A surface Hf atom (bonded to 5 O and F, and to Cl of the adsorbate; 3.4 Å below the adsorbate-free surface's top heavy atom) beside intact adsorbed AlCl3 on a-HfO₂ with F coverage of 6.7 nm⁻² (coverage 0.84 per nm²) was studied in HSE06 ΔSCF on r²SCAN+rVV10 geometries (remark: its lab check passed, but had no case like this; one small patch, and a learned potential made the glass; the surface is metastable, as it has a lower form; its calibration, in a metal, may not carry over; less sure for a transition metal in a compound), where its Hf 4f7/2 binding energy (referenced to the vacuum level of the adsorbate-free surface, calibrated to one measured line) equals 22.51 eV.